DFT results

According to scalar-relativistic LDA, an isolated system of one neutral krypton atom and one neutral niobium atom (lowest electronic state found, classical scattering, repulsive part of the potential, vs. center-of-mass energy) (remark: not checked against measurements) has a momentum-transfer cross section (at 100 eV) of 4.90 Å², a momentum-transfer cross section (at 300 eV) of 3.02 Å², a momentum-transfer cross section (at 1000 eV) of 1.59 Å² and a momentum-transfer cross section (at 3000 eV) of 0.832 Å².
According to scalar-relativistic CCSD(T), an isolated pair of neutral Cl and Ru atoms (lowest electronic state found, classical scattering by the repulsive part of the potential, by centre-of-mass energy) (remark: not checked against measurements) has a momentum-transfer cross section (at 100 eV) of 3.74 Å², a momentum-transfer cross section (at 300 eV) of 2.36 Å², a momentum-transfer cross section (at 1000 eV) of 1.24 Å² and a momentum-transfer cross section (at 3000 eV) of 0.602 Å².
According to scalar-relativistic CCSD(T), an isolated system of one neutral copper atom and one neutral cadmium atom (lowest electronic state found, classical scattering, repulsive part of the potential, vs. center-of-mass energy) (remark: not checked against measurements) has a momentum-transfer cross section (at 100 eV) of 4.38 Å² and a momentum-transfer cross section (at 300 eV) of 2.75 Å².
According to scalar-relativistic PBE0, an isolated system of one neutral potassium atom and one neutral cobalt atom (lowest electronic state found, classical scattering, repulsive part of the potential, vs. center-of-mass energy) (remark: not checked against measurements) has a momentum-transfer cross section (at 100 eV) of 2.99 Å², a momentum-transfer cross section (at 300 eV) of 1.80 Å², a momentum-transfer cross section (at 1000 eV) of 0.973 Å² and a momentum-transfer cross section (at 3000 eV) of 0.469 Å².
According to scalar-relativistic Hartree-Fock, an isolated system of one neutral zinc atom and one neutral antimony atom (lowest electronic state found, classical scattering, repulsive part of the potential, vs. center-of-mass energy) (remark: not checked against measurements) has a momentum-transfer cross section (at 100 eV) of 4.48 Å², a momentum-transfer cross section (at 300 eV) of 2.87 Å², a momentum-transfer cross section (at 1000 eV) of 1.59 Å² and a momentum-transfer cross section (at 3000 eV) of 0.833 Å².
At the scalar-relativistic MP2 level, an isolated system of one neutral barium atom and one neutral gold atom (lowest electronic state found, classical scattering, repulsive part of the potential, vs. center-of-mass energy) (remark: not checked against measurements) shows a momentum-transfer cross section (at 100 eV) of 5.85 Å², a momentum-transfer cross section (at 300 eV) of 3.91 Å², a momentum-transfer cross section (at 1000 eV) of 2.31 Å² and a momentum-transfer cross section (at 3000 eV) of 1.30 Å².
According to scalar-relativistic LDA, an isolated pair of neutral O and Sb atoms (lowest electronic state found, classical scattering by the repulsive part of the potential, by centre-of-mass energy) (remark: not checked against measurements) has a momentum-transfer cross section (at 100 eV) of 3.08 Å², a momentum-transfer cross section (at 300 eV) of 1.82 Å², a momentum-transfer cross section (at 1000 eV) of 0.897 Å² and a momentum-transfer cross section (at 3000 eV) of 0.409 Å².
According to scalar-relativistic ωB97M-V, an isolated pair of neutral Br and W atoms (lowest electronic state found, classical scattering by the repulsive part of the potential, by centre-of-mass energy) (remark: not checked against measurements) has a momentum-transfer cross section (at 100 eV) of 4.93 Å², a momentum-transfer cross section (at 300 eV) of 3.15 Å², a momentum-transfer cross section (at 1000 eV) of 1.76 Å² and a momentum-transfer cross section (at 3000 eV) of 0.982 Å².
According to scalar-relativistic MP2, an isolated pair of neutral Mn and Pb atoms (lowest electronic state found, classical scattering by the repulsive part of the potential, by centre-of-mass energy) (remark: not checked against measurements) has a momentum-transfer cross section (at 100 eV) of 4.92 Å² and a momentum-transfer cross section (at 300 eV) of 3.04 Å².
According to scalar-relativistic CCSD(T), an isolated pair of neutral C and Co atoms (lowest electronic state found, classical scattering by the repulsive part of the potential, by centre-of-mass energy) (remark: not checked against measurements) has a momentum-transfer cross section (at 100 eV) of 1.75 Å², a momentum-transfer cross section (at 300 eV) of 1.05 Å², a momentum-transfer cross section (at 1000 eV) of 0.498 Å² and a momentum-transfer cross section (at 3000 eV) of 0.204 Å².
At the scalar-relativistic CCSD(T) level, an isolated pair of neutral Cu and Ir atoms (lowest electronic state found, classical scattering by the repulsive part of the potential, by centre-of-mass energy) (remark: not checked against measurements) shows a momentum-transfer cross section (at 100 eV) of 4.27 Å².
At the scalar-relativistic ωB97M-V level, an isolated system of one neutral sulfur atom and one neutral nickel atom (lowest electronic state found, classical scattering, repulsive part of the potential, vs. center-of-mass energy) (remark: not checked against measurements) shows a momentum-transfer cross section (at 100 eV) of 2.85 Å², a momentum-transfer cross section (at 300 eV) of 1.75 Å², a momentum-transfer cross section (at 1000 eV) of 0.921 Å² and a momentum-transfer cross section (at 3000 eV) of 0.434 Å².
According to scalar-relativistic MP2, an isolated pair of neutral Cr and Mn atoms (lowest electronic state found, classical scattering by the repulsive part of the potential, by centre-of-mass energy) (remark: not checked against measurements; less sure, as one determinant describes the pair poorly; far from CCSD(T), as second order isn't enough) has a momentum-transfer cross section (at 100 eV) of 2.77 Å², a momentum-transfer cross section (at 300 eV) of 1.77 Å², a momentum-transfer cross section (at 1000 eV) of 0.993 Å² and a momentum-transfer cross section (at 3000 eV) of 0.511 Å².
According to scalar-relativistic LDA, an isolated system of one neutral argon atom and one neutral chromium atom (lowest electronic state found, classical scattering, repulsive part of the potential, vs. center-of-mass energy) (remark: not checked against measurements) has a momentum-transfer cross section (at 100 eV) of 3.22 Å², a momentum-transfer cross section (at 300 eV) of 1.86 Å², a momentum-transfer cross section (at 1000 eV) of 0.937 Å² and a momentum-transfer cross section (at 3000 eV) of 0.434 Å².
At the scalar-relativistic MP2 level, an isolated system of one neutral indium atom and one neutral hafnium atom (lowest electronic state found, classical scattering, repulsive part of the potential, vs. center-of-mass energy) (remark: not checked against measurements; less sure, as one determinant describes the pair poorly) shows a momentum-transfer cross section (at 100 eV) of 5.41 Å².
At the scalar-relativistic PBE0 level, an isolated system of one neutral calcium atom and one neutral cesium atom (lowest electronic state found, classical scattering, repulsive part of the potential, vs. center-of-mass energy) (remark: not checked against measurements) shows a momentum-transfer cross section (at 100 eV) of 5.25 Å², a momentum-transfer cross section (at 300 eV) of 3.04 Å², a momentum-transfer cross section (at 1000 eV) of 1.49 Å² and a momentum-transfer cross section (at 3000 eV) of 0.737 Å².